Computed values

[r2SCAN meta-GGA] Si-for-C substitution in the near-interface region of the SiO2/4H-SiC(11-20) stack, 0.5 Å past interface 1 into 4H-SiC, position bonded to 4 silicon atoms (remark: one site in one model; shallow levels aren't counted; includes a wider rearrangement of the stack; involves a charge that breaks a bond of the interface's own): q(E_F = E_VBM), 4H-SiC = 2 e, defect charge state with the Fermi level at the conduction band edge of 4H-SiC = -2 e
[HISS] Si dangling bond (backed by three C) with added SH near the interface of Al2O3 on 4H-SiC(0001), in the 4H-SiC, 0.9 Å away from interface 1 with Al2O3, Si face (0001) (remark: one site in one model; shallow levels aren't counted; a lower structure may be missing; the passivant also bonds to other atoms; the passivant doesn't stay bonded at the defect; the defect moves or rebonds away from this site; a nearby site is lower; a lower state of another sort isn't counted; its depth differs with its charge): q(E_F = E_VBM), 4H-SiC = 2 e, defect charge state with the Fermi level at the conduction band edge of 4H-SiC = 0.00 e